Computed values

- Ti<sub>4</sub>CoCu<sub>3</sub> (No. 25): PET-OMat-S (machine-learned potential) Voigt–Reuss–Hill shear modulus 58.07 GPa, E<sub>VRH</sub> 151.7 GPa, ν<sub>VRH</sub> 0.306, longitudinal wave velocity of the polycrystalline aggregate 5.654 km/s, transverse acoustic velocity v<sub>T</sub> in polycrystalline form 2.989 km/s, elastic Debye temperature θ<sub>D</sub> 411.9 K
- ordered TaW<sub>0.8</sub>Mo<sub>0.2</sub> (No. 123): PET-MAD-S 1.6 (machine-learned potential) Voigt–Reuss–Hill shear modulus 60.85 GPa, E<sub>VRH</sub> 164.5 GPa, single-crystal elastic constant C11 260.0 GPa, single-crystal elastic constant C12 147.5 GPa, single-crystal elastic constant C13 147.2 GPa, single-crystal elastic constant C33 260.1 GPa
- Cd<sub>2</sub>Hg<sub>2</sub>SSe<sub>3</sub> (No. 156): PET-OMAD-S (machine-learned potential) Voigt–Reuss–Hill shear modulus 14.05 GPa, E<sub>VRH</sub> 38.69 GPa, single-crystal elastic constant C11 71.34 GPa, single-crystal elastic constant C12 45.26 GPa, single-crystal elastic constant C13 38.65 GPa, single-crystal elastic constant C33 82.21 GPa
- HfNbV<sub>2</sub>N<sub>4</sub> (No. 123): PET-OMat-S (machine-learned potential) Voigt–Reuss–Hill shear modulus 139.6 GPa, E<sub>VRH</sub> 355.9 GPa, single-crystal elastic constant C11 449.7 GPa, single-crystal elastic constant C12 233.7 GPa, single-crystal elastic constant C13 107.1 GPa, single-crystal elastic constant C33 572.2 GPa
- Al<sub>2</sub>Mo<sub>5</sub> (No. 12): PET-OMAD-S (machine-learned potential) Voigt–Reuss–Hill shear modulus 81.23 GPa, E<sub>VRH</sub> 215.3 GPa, ν<sub>VRH</sub> 0.325, longitudinal wave velocity of the polycrystalline aggregate 6.119 km/s, transverse acoustic velocity v<sub>T</sub> in polycrystalline form 3.115 km/s, elastic Debye temperature θ<sub>D</sub> 420.2 K
- Hg<sub>7</sub>Se<sub>6</sub>Te (No. 160): Stillinger-Weber (force field) Voigt–Reuss–Hill shear modulus 17.45 GPa, E<sub>VRH</sub> 46.82 GPa, single-crystal elastic constant C11 73.56 GPa, single-crystal elastic constant C12 37.54 GPa, single-crystal elastic constant C13 35.63 GPa, single-crystal elastic constant C33 79.12 GPa
- Cr<sub>6</sub>C<sub>5</sub> (No. 12): SevenNet-l3i5 (machine-learned potential) Voigt–Reuss–Hill shear modulus 67.26 GPa, E<sub>VRH</sub> 186.4 GPa, ν<sub>VRH</sub> 0.386, longitudinal wave velocity of the polycrystalline aggregate 7.727 km/s, transverse acoustic velocity v<sub>T</sub> in polycrystalline form 3.335 km/s, elastic Debye temperature θ<sub>D</sub> 533.7 K
- MgCu<sub>2</sub>SiS<sub>2</sub>Se<sub>2</sub> (No. 5): PET-MAD-S 1.6 (machine-learned potential) Voigt–Reuss–Hill shear modulus 25.99 GPa, E<sub>VRH</sub> 69.29 GPa, ν<sub>VRH</sub> 0.333, longitudinal wave velocity of the polycrystalline aggregate 5.016 km/s, transverse acoustic velocity v<sub>T</sub> in polycrystalline form 2.509 km/s, elastic Debye temperature θ<sub>D</sub> 307.7 K
- KScTe<sub>2</sub> (No. 166), constrained to the RbScTe<sub>2</sub> lattice: PBEsol Voigt–Reuss–Hill shear modulus 17.06 GPa, E<sub>VRH</sub> 41.99 GPa, single-crystal elastic constant C11 54.54 GPa, single-crystal elastic constant C12 13.92 GPa, single-crystal elastic constant C13 12.59 GPa
- ordered BaSe<sub>0.8</sub>Te<sub>0.2</sub> (No. 87): PBEsol Voigt–Reuss–Hill shear modulus 21.49 GPa, E<sub>VRH</sub> 54.29 GPa, single-crystal elastic constant C11 80.89 GPa, single-crystal elastic constant C12 21.61 GPa, single-crystal elastic constant C13 12.45 GPa
- infinite-layer SrNiO<sub>2</sub>: PET-OMat-S (machine-learned potential) Voigt–Reuss–Hill shear modulus 60.15 GPa, E<sub>VRH</sub> 149.2 GPa, single-crystal elastic constant C11 188.2 GPa, single-crystal elastic constant C12 94.32 GPa, single-crystal elastic constant C13 32.53 GPa, single-crystal elastic constant C33 176.2 GPa
- ScBiO<sub>4</sub> (No. 65): PBEsol Voigt–Reuss–Hill shear modulus 72.07 GPa, E<sub>VRH</sub> 187.8 GPa, median optical transition energy 5.666 eV, ν<sub>VRH</sub> 0.303, longitudinal wave velocity of the polycrystalline aggregate 6.114 km/s, transverse acoustic velocity v<sub>T</sub> in polycrystalline form 3.252 km/s
- CoAgCu2 (P2/m): MACE-MPA-0 (machine-learned potential) Voigt–Reuss–Hill shear modulus 50.32 GPa, E<sub>VRH</sub> 134.0 GPa, ν<sub>VRH</sub> 0.331, longitudinal wave velocity of the polycrystalline aggregate 4.677 km/s, transverse acoustic velocity v<sub>T</sub> in polycrystalline form 2.350 km/s, elastic Debye temperature θ<sub>D</sub> 330.4 K
- ordered Sr<sub>0.8</sub>Ca<sub>0.2</sub>O (No. 87): rigid-ion Morse (force field) Voigt–Reuss–Hill shear modulus 44.96 GPa, E<sub>VRH</sub> 114.1 GPa, single-crystal elastic constant C11 167.6 GPa, single-crystal elastic constant C12 48.16 GPa, single-crystal elastic constant C13 31.17 GPa, single-crystal elastic constant C33 182.4 GPa
- Rb<sub>3</sub>CoH<sub>6</sub> (No. 225): r2SCAN Voigt–Reuss–Hill shear modulus 16.36 GPa, E<sub>VRH</sub> 40.62 GPa, single-crystal elastic constant C11 53.41 GPa, single-crystal elastic constant C12 12.60 GPa, single-crystal elastic constant C44 14.11 GPa
- Pd<sub>6</sub>NiSn (No. 123): PET-OMat-S (machine-learned potential) Voigt–Reuss–Hill shear modulus 41.62 GPa, E<sub>VRH</sub> 114.6 GPa, single-crystal elastic constant C11 227.7 GPa, single-crystal elastic constant C12 98.86 GPa, single-crystal elastic constant C13 139.7 GPa, single-crystal elastic constant C33 183.9 GPa